Simulation summary

| Formula | Space group | Case | Theory | Remark | A_iso(⁶⁹Ga) [MHz] | ⁶⁹Ga anisotropic hyperfine parameter b (A∥ = a + 2b) [MHz] |
|---|---|---|---|---|---|---|
| wurtzite GaN | P63mc | Ir on Ga's site, charge -1, spin 3/2, about C3v symmetry, nucleus: Ga with 4 N at 1.91 to 1.95 Å, 3.25 Å from the atom with the most spin, mean of 3 alike | DFT-HSE06 | the isotropic part lacks core polarization | 4.36 | -0.66 |
| beta-gallium sesquioxide | No. 12 | Cd atom occupying a Ga lattice site (Cd_Ga), charge +1, spin 1, on the Ga site with 6 O at a mean 2.00 Å, about Cs symmetry, nucleus: Ga with 4 O at 1.82 to 1.89 Å, 3.33 Å from the atom with the most spin | DFT-HSE06 | the isotropic part lacks core polarization | -16.0 | 0.33 |